- D022 Al$_{3}$Nb, vanadium at the Al position (site 2 of 2), 1 in 27: PBEsol energy of substitution 1.70 eV
- WGeAs (C2/m), (010) surface, 6.5 Å film: HSE06 computed electronic band gap 0.00 eV
- Pt$_{3}$TiSi$_{6}$ (#156): PBEsol c$_{33}$ 320.1 GPa, c$_{44}$ 66.08 GPa, ν$_{H}$ 0.359, speed of sound (longitudinal, polycrystalline) 5.188 km/s, S-wave velocity of the polycrystalline material 2.435 km/s, Θ$_{D}$ (elastic) 324.3 K
- Ti$_{5}$Ba$_{2}$O$_{9}$ (#123), neutral Ba monovacancy, 32-atom cell, from the pure elements: r2SCAN+D3(BJ)-ATM formation energy E$_{f}$ 5.00 eV
- FrRuF6 (R-3m), (11-20) surface, 4.1 Å film: HISS magnetic moment per atom 0.38 μ_B/atom
- Ti$_{5}$SiO$_{12}$ (#1): r2SCAN (remark: doubtful: it includes the strain energy of another functional's geometry) formation enthalpy -3.19 eV atom⁻¹
- B4CO4 (I-4), (110) surface, 12.1 Å film: PBEsol CBM depth below vacuum 2.99 eV
- Pd$_{2}$PtRu$_{3}$Si$_{3}$ (#6), Ag at the Pt position, 1 in 4: PBEsol energy of substitution 1.64 eV
- PdCo$_{6}$Fe (#156): PBEsol formation enthalpy 0.08 eV atom⁻¹
- Pd3AuZn4 (P4/mmm): r2SCAN electronic density of states near the Fermi level (within about 0.2 eV) 0.275 states/eV per atom
- CoNi (C2/m): PBEsol V/N 10.4 Å3/atom
- Al$_{3}$InAs$_{3}$Sb (#156), (11-20) surface, 6.2 Å film: LDA computed electronic band gap 0.79 eV
- SnK$_{2}$RbSb$_{3}$ (#8), (010) surface, 4.3 Å film: HSE06 computed direct band gap 0.659 eV
- Al$_{2}$Ga$_{6}$As$_{7}$Sb (#25), N at the As position (site 3 of 4), 1 in 14: HISS computed widest band gap in the vicinity of the Fermi level 1.218 eV, computed HOMO-LUMO energy gap ΔE$_{HL}$ 1.218 eV
- BaGeAs, slab cut parallel to the (11-20) plane, about 9 Å thick, with Al for the outermost As: MS1 workfunction 3.35 eV
- Nb6PtGa (I4/mmm): PBEsol compression modulus 194 GPa
- CuPt$_{5}$W$_{4}$ (#123), (110) surface, 7.7 Å film: r2SCAN mean nearest-neighbour distance 2.636 Å, z$_{max}$ − z$_{min}$ of the slab's atomic positions 5.852 Å, shortest nearest-neighbor distance 2.586 Å
- Ni$_{5}$GeAs$_{2}$, slab cut parallel to the (001) plane, about 11 Å thick (on the ordered crystal's own axes), with Bi for the outermost As: HSE06 workfunction 4.27 eV
- Co$_{5}$Fe$_{2}$Ti (#139), (100) surface, 9.6 Å film: PBEsol (remark: doubtful) workfunction 4.77 eV
- L12 Pd$_{3}$Fe (#221), Ta at the Pd position, 1 in 24: r2SCAN (remark: doubtful: it includes the strain energy of another functional's geometry) energy of substitution -0.43 eV
- ZrTaCSn (#164), (11-20) surface, 8.2 Å film: r2SCAN electronic density of states near the Fermi level (within about 0.2 eV) 0.449 states/eV per atom
- Zn$_{3}$Ag$_{3}$Mg (#176), (0001) surface, 9.0 Å film: r2SCAN surface energy 0.93 J m-2
- Hg$_{2}$K$_{2}$AsSb (#156): r2SCAN+D4 formation enthalpy -0.42 eV atom⁻¹
- Sr$_{4}$As$_{2}$ClBr (#10): HSE06 formation enthalpy -1.80 eV atom⁻¹
- LaY4P5 (Immm): r2SCAN formation enthalpy -1.86 eV atom⁻¹
- LuLaO$_{3}$ (#12): r2SCAN+D4 formation enthalpy -3.75 eV atom⁻¹
- CrRbSe$_{2}$ (#164), (11-20) surface, 7.6 Å film: LDA magnetic moment per atom 0.75 μ_B/atom
- Al$_{3}$Cr (#194), (0001) surface, 6.8 Å film: PBEsol+DMFT largest long-lived d-shell local moment in the paramagnetic state 2.695 μ_B, maximum equal-time d-shell moment 3.162 μ_B
- TiZrAs$_{2}$Te$_{2}$ (#44): LDA computed electronic band gap 0.00 eV
- CuSbSnS4 (Imma), Pb substituting for Sn, 1 in 4: r2SCAN+SOC energy of substitution 0.62 eV
- AlCu$_{5}$AgPt (#160): PBEsol formation enthalpy -0.08 eV atom⁻¹
- Bi$_{2}$Rh$_{2}$Sr (#11), (010) surface, 9.5 Å film: r2SCAN mean nearest-neighbour distance 2.750 Å, z$_{max}$ − z$_{min}$ of the slab's atomic positions 7.669 Å, shortest nearest-neighbor distance 2.604 Å